DFT results

We ran LDA on Sn (tin) (P6<sub>3</sub>/mmc) and found that its electronic DOS in a window of about ±0.2 eV centered on the Fermi energy is 0.047 states/eV per atom.
We ran PBE+D2 on InBPSb (Pmm2) and found that its electronic DOS in a window of about ±0.2 eV centered on the Fermi energy is 0.448 states/eV per atom and its avg. Fermi velocity v<sub>F</sub> is 6.649 10⁵ m/s.
We ran PBEsol on NiPd3Ge4 (Pm) (+2.4% biaxial strain in the (001) plane, other dimensions held) and found that its electronic DOS in a window of about ±0.2 eV centered on the Fermi energy is 0.295 states/eV per atom, its E<sub>strain</sub> is 16.34 meV atom⁻¹ and its average in-plane normal stress (+ tensile, − compressive) is 6.876 GPa.
We ran LDA on Ta<sub>2</sub>NbCN<sub>2</sub> (P3m1) and found that its electronic DOS in a window of about ±0.2 eV centered on the Fermi energy is 0.407 states/eV per atom.
We ran PBE on VN (vanadium mononitride) (Fm-3m) and found that its electronic DOS in a window of about ±0.2 eV centered on the Fermi energy is 0.825 states/eV per atom and its avg. Fermi velocity v<sub>F</sub> is 4.471 10⁵ m/s.
We ran PBEsol on TiNbN<sub>2</sub> (P4/mmm) and found that its electronic DOS in a window of about ±0.2 eV centered on the Fermi energy is 0.471 states/eV per atom and its avg. Fermi velocity v<sub>F</sub> is 7.599 10⁵ m/s.
When AgCu<sub>4</sub> (C2/m) (under biaxial strain of +1% in the (100) plane) is calculated with PBEsol, the electronic DOS in a window of about ±0.2 eV centered on the Fermi energy is 0.299 states/eV per atom, the E<sub>strain</sub> is 0.945 meV atom⁻¹ and the average in-plane normal stress (+ tensile, − compressive) is 1.347 GPa.
When IrNi<sub>2</sub>Cu<sub>2</sub> (I4/mmm) is calculated with PBEsol, the electronic DOS in a window of about ±0.2 eV centered on the Fermi energy is 1.413 states/eV per atom, the spin polarization near the Fermi level is -49.24 % and the maximum local spin moment is 0.560 μB.
When ordered Ta<sub>0.6</sub>Nb<sub>0.4</sub>C (R-3m) is calculated with r²SCAN, the electronic DOS in a window of about ±0.2 eV centered on the Fermi energy is 0.334 states/eV per atom.
We ran PBE on PtPdNi<sub>2</sub>Si<sub>4</sub> (Pm) (uniaxial [010] strain of +1.5%, laterally clamped) and found that its electronic DOS in a window of about ±0.2 eV centered on the Fermi energy is 0.273 states/eV per atom, its E<sub>strain</sub> is 1.999 meV atom⁻¹ and its tension-positive uniaxial stress is 3.077 GPa.
We ran r2SCAN+rVV10 on ordered Mo<sub>0.875</sub>W<sub>0.125</sub> (Im-3m) (remark: doubtful) and found that its electronic DOS in a window of about ±0.2 eV centered on the Fermi energy is 0.489 states/eV per atom.
We ran LDA on GeSi4C4Sn (P3m1) (remark: doubtful) and found that its electronic DOS in a window of about ±0.2 eV centered on the Fermi energy is 0.192 states/eV per atom.
We ran r²SCAN on YAl<sub>2</sub> (yttrium dialuminide) (Fd-3m) (keeping the CaAl<sub>2</sub> lattice) and found that its electronic DOS in a window of about ±0.2 eV centered on the Fermi energy is 0.532 states/eV per atom.
We ran r2SCAN+rVV10 on NbWSe<sub>4</sub> (P-6m2) and found that its electronic DOS in a window of about ±0.2 eV centered on the Fermi energy is 0.440 states/eV per atom.
We ran PBE on Mo2N (R-3m) and found that its electronic DOS in a window of about ±0.2 eV centered on the Fermi energy is 0.563 states/eV per atom and its avg. Fermi velocity v<sub>F</sub> is 4.129 10⁵ m/s.
We ran PBEsol on LuIn2Al (P4/mmm) (on the lattice of LuIn2Ga) (remark: doubtful: the k-mesh, or the interpolation on it, may be too coarse) and found that its electronic DOS in a window of about ±0.2 eV centered on the Fermi energy is 0.455 states/eV per atom and its avg. Fermi velocity v<sub>F</sub> is 6.499 10⁵ m/s.
When Ag5NiSn2 (Pmm2) (+6.75% shear strain between [001] and [010]) is calculated with RPBE, the electronic DOS in a window of about ±0.2 eV centered on the Fermi energy is 0.355 states/eV per atom.
When Co3NiAl4 (R3) is calculated with rSCAN, the electronic DOS in a window of about ±0.2 eV centered on the Fermi energy is 0.722 states/eV per atom.
When WMoRh6 (P-6m2) is calculated with WC, the electronic DOS in a window of about ±0.2 eV centered on the Fermi energy is 0.810 states/eV per atom.
We ran PBEsol on Ag<sub>5</sub>PdSn<sub>2</sub> (Pmm2) and found that its electronic DOS in a window of about ±0.2 eV centered on the Fermi energy is 0.293 states/eV per atom.
When W<sub>3</sub>Re (Immm) (+1.5% uniaxial deformation along [001]) is calculated with PBEsol, the electronic DOS in a window of about ±0.2 eV centered on the Fermi energy is 0.636 states/eV per atom, the avg. Fermi velocity v<sub>F</sub> is 6.202 10⁵ m/s, the E<sub>strain</sub> is 4.410 meV atom⁻¹ and the tension-positive uniaxial stress is 6.100 GPa.
When Zn<sub>3</sub>TlPAs<sub>2</sub> (P-6m2) (under biaxial strain of -0.5% in the (0001) plane) is calculated with optB88-vdW, the electronic DOS in a window of about ±0.2 eV centered on the Fermi energy is 0.441 states/eV per atom, the E<sub>strain</sub> is -0.081 meV atom⁻¹ and the average in-plane normal stress (+ tensile, − compressive) is -0.589 GPa.
When a sheet of ReMoSe4 is calculated with r²SCAN, the electronic DOS in a window of about ±0.2 eV centered on the Fermi energy is 0.503 states/eV per atom.
We ran PW91 on TiNbO<sub>4</sub> (I-4m2) (under biaxial strain of -0.8% in the (001) plane) and found that its electronic DOS in a window of about ±0.2 eV centered on the Fermi energy is 0.594 states/eV per atom, its spin polarization near the Fermi level is 73.92 % and its maximum local spin moment is 0.411 μB.